Simulation summary

At the r2SCAN+rVV10 and r2SCAN level, Se2S (No. 5) shows an elastic stiffness C46 of 5.7 GPa.
According to r2SCAN+rVV10 and r2SCAN, InPSe2S2 (No. 5) has an elastic stiffness C11 of 34.6 GPa, an elastic stiffness C12 of 24.9 GPa, an elastic stiffness C13 of 10.3 GPa, an elastic stiffness C22 of 36.7 GPa, an elastic stiffness C23 of 21.6 GPa and an elastic stiffness C33 of 44.3 GPa.
At the r2SCAN meta-GGA level, Zr3GeO8 (I-42m) shows an elastic stiffness C11 of 395 GPa, an elastic stiffness C12 of 196 GPa, an elastic stiffness C13 of 119 GPa, an elastic stiffness C33 of 341 GPa, an elastic stiffness C44 of 28.3 GPa and an elastic stiffness C66 of 99.7 GPa.
According to r2SCAN meta-GGA, SrBiO2(NO3) (No. 8) has an elastic stiffness C46 of -0.7 GPa.
At the r2SCAN meta-GGA level, WMoO6 (No. 38) shows an elastic stiffness C11 of 364 GPa, an elastic stiffness C12 of 102 GPa, an elastic stiffness C13 of 81.8 GPa, an elastic stiffness C22 of 170 GPa, an elastic stiffness C23 of 83.9 GPa and an elastic stiffness C33 of 167 GPa.
At the r2SCAN+U and HSE06 level, NiMnO2(OH) (No. 36) shows an elastic stiffness C11 of 337 GPa, an elastic stiffness C12 of 86.5 GPa, an elastic stiffness C13 of 79.9 GPa, an elastic stiffness C22 of 282 GPa, an elastic stiffness C23 of 94.9 GPa and an elastic stiffness C33 of 201 GPa.
At the r2SCAN+U and HSE06 level, NiS3O9 (No. 9) shows an elastic stiffness C11 of 44.0 GPa, an elastic stiffness C12 of 20.1 GPa, an elastic stiffness C13 of 17.3 GPa, an elastic stiffness C22 of 47.8 GPa, an elastic stiffness C23 of 19.6 GPa and an elastic stiffness C33 of 71.7 GPa.
According to r2SCAN meta-GGA, Na2MgGeO4 (No. 7) has an elastic stiffness C44 of 44.1 GPa, an elastic stiffness C55 of 44.9 GPa, an elastic stiffness C66 of 26.1 GPa, an elastic stiffness C15 of 0.1 GPa, an elastic stiffness C25 of -1.0 GPa and an elastic stiffness C35 of 0.2 GPa.